Formula; Functional; Remark; Dissociation energy at 0 K [eV]
bond scission in a free SiF(OH)2 molecule to form SiF(OH) and OH; r2SCAN-D4//ωB97X-D3(BJ); not checked against measurements; 3.61
dissociation of SiCl2(CO) into SiCl(CO) and Cl in the gas phase; CCSD(T)//ωB97X-D3(BJ); not checked against measurements; 3.88
the gas-phase dissociation RuCl2(CO) → RuCl(CO) + Cl; r2SCAN-D4//ωB97X-D3(BJ); "not checked against measurements; a ground state's spin is unsure"; 3.65
bond scission in a free Ru(OH)3 molecule to form Ru(OH)2 and OH; r2SCAN-D4//ωB97X-D3(BJ); not checked against measurements; 3.20
gas-phase dissociation Si(iBu)F3 → SiF3 + iBu; ωB97M-V//ωB97X-D3(BJ); not checked against measurements; 4.30
dissociation of SbCl4 into SbCl3 and Cl in the gas phase; r2SCAN-D4//ωB97X-D3(BJ); not checked against measurements; 1.10
dissociation of RuS3 into RuS2 and S in the gas phase; ωB97M-V//ωB97X-D3(BJ); "not checked against measurements; unsure, as CCSD(T) disagrees; a ground state's spin is unsure"; 3.66
bond scission in a free Mo(C6H6)(CO)3 molecule to form Mo(C6H6)(CO)2 and CO; B2GP-PLYP-D3(BJ)//ωB97X-D3(BJ); not checked against measurements; 2.34